Simulation summary

Al₃Y (No. 194), randomly placed Al atoms on Y sites, 6.2 per 100 lattice sites, or 25% of the Y sites
functional: DFT (PBEsol)
typical d_NN(Y–Y): 4.06 angstrom
typical d_NN(Y→Al): 2.99 angstrom
typical d_NN(Al–Al): 2.76 angstrom